wurtzite gallium nitride, iridium interstitial defect, charge-state-specific ground-state geometry / HSE06 (remark: not checked against measurements) / change in defect formation energy at -1.5% volumetric strain under hydrostatic deformation, charge state +3, Fermi level at the VBM: 304 meV / change in defect formation energy at +1.5% volumetric strain under hydrostatic deformation, charge state +3, Fermi level at the VBM: -293 meV / ΔE_form (-2% biaxial strain, (001) plane, q = +3, EF at VBM): 985 meV / ΔE_form (+2% biaxial strain, (001) plane, q = +3, EF at VBM): -520 meV / ΔE_form (-1% strain, uniaxial stress ∥ [100], q = +3, EF at VBM, most stable orientation): 275 meV / ΔE_form (+1% strain, uniaxial stress ∥ [100], q = +3, EF at VBM, most stable orientation): -53 meV
InGaZnO4 (IGZO) (#10), silicon atom occupying a gallium lattice site complexed with an indium vacancy defect, cation-ordered phase, lowest-total-energy configuration at each defect charge / HSE06 (remark: not checked against measurements) / change in defect formation energy at -1.5% volumetric strain under hydrostatic deformation, charge state -2, Fermi level at the VBM: -54 meV / change in defect formation energy at +1.5% volumetric strain under hydrostatic deformation, charge state -2, Fermi level at the VBM: 38 meV / ΔE_form (-2% biaxial strain, (001) plane, q = -2, EF at VBM): -288 meV / ΔE_form (+2% biaxial strain, (001) plane, q = -2, EF at VBM): 36 meV / formation energy relative to the unstrained crystal at -1% strain under [100] uniaxial stress, charge -2, Fermi energy at the valence band edge: -28 meV / formation energy relative to the unstrained crystal at +1% strain under [100] uniaxial stress, charge -2, Fermi energy at the valence band edge: 11 meV
HfO2 (Pca21), Si on Hf's site next to a vacancy of O, in its lowest form at each charge / HSE06 (remark: not checked against measurements) / formation energy change ΔE_form of the defect in charge state 0 for a -1.5% hydrostatic change in cell volume: 8 meV / formation energy change ΔE_form of the defect in charge state 0 for a +1.5% hydrostatic change in cell volume: -36 meV / E_form(ε_biax = -2%) − E_form(ε_biax = 0), (001) plane, q = 0: -178 meV / E_form(ε_biax = +2%) − E_form(ε_biax = 0), (001) plane, q = 0: -62 meV / change in defect formation energy at -1% strain under uniaxial stress along [100], charge state 0: 28 meV / change in defect formation energy at +1% strain under uniaxial stress along [100], charge state 0: -43 meV
α-quartz GeO2 (P3121), F on O's site next to interstitial H, in its lowest form at each charge / HSE06 (remark: the pair may not be bound; not checked against measurements) / change in defect formation energy at -1.5% volumetric strain under hydrostatic deformation, charge state +2, Fermi level at the VBM: -9 meV / change in defect formation energy at +1.5% volumetric strain under hydrostatic deformation, charge state +2, Fermi level at the VBM: 8 meV / ΔE_form (-2% biaxial strain, (001) plane, q = +2, EF at VBM): -17 meV / ΔE_form (-1% strain, uniaxial stress ∥ [100], q = +2, EF at VBM, most stable orientation): -42 meV / ΔE_form (+1% strain, uniaxial stress ∥ [100], q = +2, EF at VBM, most stable orientation): -22 meV
L12 scandium trialuminide, rhenium atom occupying an aluminum lattice site / PBEsol (remark: not checked against measurements) / change in defect formation energy at -1.5% volumetric strain under hydrostatic deformation: -10 meV / change in defect formation energy at +1.5% volumetric strain under hydrostatic deformation: 12 meV / strain-induced change in formation energy for the most favourable defect orientation, (001) biaxial strain of -2%: -87 meV / strain-induced change in formation energy for the most favourable defect orientation, (001) biaxial strain of +2%: -4 meV / strain-induced shift in formation energy for the lowest-energy defect orientation, uniaxial stress along [100], -1% strain: -17 meV / strain-induced shift in formation energy for the lowest-energy defect orientation, uniaxial stress along [100], +1% strain: -16 meV
diamond-cubic germanium (#227), substitutional manganese, charge-state-specific ground-state geometry / HSE06 / change in defect formation energy at -1.5% volumetric strain under hydrostatic deformation, charge state -1, Fermi level at the VBM: 44 meV / change in defect formation energy at +1.5% volumetric strain under hydrostatic deformation, charge state -1, Fermi level at the VBM: -46 meV / E_f(ε) − E_f(0) for charge state q = -1 with EF at the VBM, biaxial strain ε = -2% in the (001) plane, most favorable orientation: -132 meV / E_f(ε) − E_f(0) for charge state q = -1 with EF at the VBM, biaxial strain ε = +2% in the (001) plane, most favorable orientation: -392 meV / ΔE_form (+1% strain, uniaxial stress ∥ [110], q = -1, EF at VBM, most stable orientation): -92 meV
θ-copper dialuminide (#140), ruthenium atom occupying a copper lattice site / PBEsol (remark: not checked against measurements) / change in defect formation energy at -1.5% volumetric strain under hydrostatic deformation: 35 meV / change in defect formation energy at +1.5% volumetric strain under hydrostatic deformation: -32 meV / ΔEf at -2% biaxial strain in the (001) plane: 82 meV / ΔEf at +2% biaxial strain in the (001) plane: -76 meV / strain-induced shift in formation energy, uniaxial stress along [100], ε = -1%: 13 meV / strain-induced shift in formation energy, uniaxial stress along [100], ε = +1%: -12 meV
c-indium oxide, nitrogen atom occupying an oxygen lattice site complexed with a nitrogen atom occupying an oxygen lattice site, charge-state-specific ground-state geometry / HSE06 (remark: the supercell may bias an open shell's anisotropy; not checked against measurements) / change in defect formation energy at -1.5% volumetric strain under hydrostatic deformation, charge state +2, Fermi level at the VBM: 120 meV / change in defect formation energy at +1.5% volumetric strain under hydrostatic deformation, charge state +2, Fermi level at the VBM: -120 meV / E_f(ε) − E_f(0) for charge state q = +2 with EF at the VBM, biaxial strain ε = -2% in the (001) plane, most favorable orientation: 16 meV / E_f(ε) − E_f(0) for charge state q = +2 with EF at the VBM, biaxial strain ε = +2% in the (001) plane, most favorable orientation: -233 meV / ΔE_form (-1% strain, uniaxial stress ∥ [110], q = +2, EF at VBM, most stable orientation): -28 meV / ΔE_form (+1% strain, uniaxial stress ∥ [110], q = +2, EF at VBM, most stable orientation): -47 meV